DFT results

Within harmonic transition-state theory on optB88-vdW//rev-vdW-DF2, the reaction NH* + O* → OH* + N* on Al/Co-terminated CoAl(110) (remark: the same calculation in rev-vdW-DF2 missed its lab check on barriers) is found to have a log10 of the forward rate constant in s⁻¹ at 200 °C, per site at unit coverages of -1.6, a log10 of the forward rate constant in s⁻¹ at 300 °C, per site at unit coverages of 1.0, a log10 of the forward rate constant in s⁻¹ at 400 °C, per site at unit coverages of 2.8 and a log10(k$_{rev}$/s⁻¹) at 300 °C, per site at unit coverages of 5.7.
The step along [1-11] on the (110) surface of WSi2 (C11b structure, unreconstructed, one layer high, from the vicinal (2 1 -1) surface with terraces 5.9 Å wide, second lowest-energy edge termination in PBEsol at midway chemical potentials, whose least coordinated atom is Si with 5 neighbours, with 1 more Si atom per period than the crystal and its terraces would have) was studied in DFT (PBEsol), where its drop in ledge energy per repeat length on geometry optimization equals 116 meV, its total coordination deficit per step period relative to the terraces (r$_{cut}$ = 3.13 Å) equals 4, its step-edge repeat length equals 4.52 Å and its step height h equals 2.27 Å.
the 180° DW on (21$\bar{3}$0) in wurtzite-type Al$_{0.630}$Sc$_{0.370}$N (IDB* structure, kink-kink separation 2.5 cells, kink-mediated wall motion using the existing kinks, one random occupation of 216 sites) was studied in HSE06 on r²SCAN+rVV10 geometries (remark: not checked against measurements), where its domain wall energy density equals 189 mJ/m².
Within ωB97M-V/SMD//B3LYP-D4 with no outer waters, the neutral complex [GeCl(OH)$_3$] in water (T-4 geometry, singlet spin state) is found to have a HOMO energy of -11.660 eV, a LUMO level (possibly a diffuse orbital) of 0.359 eV, a continuum solvation energy of -66.9 kJ/mol and a μ of 5.13 D.
Within transition-state theory on r²SCAN+rVV10, the reaction Hf-O + H2O → Hf-OH + H-O of one molecule with one Hf-O bond in Hf$_2$Si$_2$O$_5$N$_2$ (amorphous) (one site chosen for a low TS energy: bond length 2.02 Å, Hf under attack bound to 3 O and 2 N, departing O bound to 3 Hf at 122° and 133° from the bond) (remark: not checked against measurements; a learned potential made the glass; other bonds change too; the attacked bond doesn't fully break; no tunnelling or back reaction) is found to have a log10(A/s⁻¹) at 25 °C (ZPE term included in A) of 14.5, a log10(A/s⁻¹) at 400 °C (ZPE term included in A) of 13.7 and a log10(A/s⁻¹) at 900 °C (ZPE term included in A) of 13.6.
A free-standing 0.73 nm thick (11-20) film of TaN [P-6m2] (5 atomic layers, 300 K, current along [1-100]) was studied in RPBE on rescaled r²SCAN geometries (remark: not checked against measurements; functionals differ widely on its moments; very sensitive to the Fermi level), where its conductance per unit width in the ballistic limit (Fermi energy shifted by -0.2 eV) equals 3.01 G₀/nm, its conductance per unit width in the ballistic limit (Fermi energy shifted by -0.1 eV) equals 2.45 G₀/nm, its conductance per unit width in the ballistic limit (Fermi energy shifted by +0.1 eV) equals 0.966 G₀/nm and its conductance per unit width in the ballistic limit (Fermi energy shifted by +0.2 eV) equals 1.60 G₀/nm.
the intermediate in the aqueous cleavage of the Si-O bond of SiF2-O in the ring SiF2O(SiH2O)4 (a cluster model of SiO2) by HF (3 further explicit waters, etchant at 1 mol/L, associative path; at this point: adduct) was studied in ωB97M-V/SMD//B3LYP-D4, where its Wiberg index of the scissile Si–O bond to the leaving group equals 0.67, its intrinsic atomic orbital partial charge on the central silicon atom equals 1.99 e and its IAO atomic charge on the departing O atom equals -1.01 e.
Within r2SCAN meta-GGA, a self-supporting film (orientation (10$\bar{1}$0), thickness 0.84 nm) of MoP [P$\bar{6}$m2] (asymmetric slab of 6 atomic layers, ordered H adlayer of 9.7 atoms/nm² on the P-terminated top surface, T = 300 K, transport along [1$\bar{2}$10]) (remark: not checked against measurements) is found to have a ballistic conductance divided by width (G$_b$/W) of 6.46 G₀/nm, a G$_{ballistic}$/A of 0.595 ×10¹⁵ S/m², a specific ballistic conductance (G/A) divided by its bulk value of 0.993, a fraction of bulk conductivity at the same constant scattering time of 0.579 and a ballistic conductance normalised by that of the bare film for the same transport direction of 0.840.
Within HSE06 hybrid DFT, the Si$_{\mathrm{O}}$ defect in Y$_3$Al$_5$O$_{12}$ garnet (remark: an unsure finite-size correction; the host's gap may be too narrow) is found to have a (6+/4+) CTL above the VBM of 2.31 eV and a (6+/4+) CTL below the CBM of 3.99 eV.
Within r²SCAN+rVV10//rev-vdW-DF2, splitting of molecularly adsorbed H$_2$ into 2 H adatoms on Al/Ni-terminated NiAl(110) (remark: the same calculation in rev-vdW-DF2 missed its lab check; DFT didn't follow the whole path) is found to have an intrinsic activation energy of the surface step, from the adsorbed reactant of 0.01 eV and an apparent activation energy relative to the gas-phase reactant of -0.03 eV.
Within harmonic transition-state theory on r²SCAN+rVV10//rev-vdW-DF2, the cyclo[CH$_2$CH$_2$CH$_2$CH$_2$CH](a) → cyclo[CH$_2$CH$_2$CH$_2$CHCH](a) + H(a) step on a CoSi$_2$(111) slab with Si termination (remark: the same calculation in rev-vdW-DF2 missed its lab check on barriers) is found to have a log10 of the forward rate constant in s⁻¹ at 200 °C of 3.2, a log10 of the forward rate constant in s⁻¹ at 300 °C of 4.9, a log10 of the forward rate constant in s⁻¹ at 400 °C of 6.1 and a log10(k$_{rev}$/s⁻¹) at 300 °C, per site at unit coverages of 6.4.
Within r²SCAN+rVV10, the reaction GeH3SiH3(g) + H* → SiH3* + GeH4(g) (exchange with a surface group; the two bonds swap partners) at a surface Ge atom next to Ge on H-covered Si(001)-2×1 (2.36 nm² cell) is found to have a length of the newly formed Si–Ge bond in the product of 2.37 Å.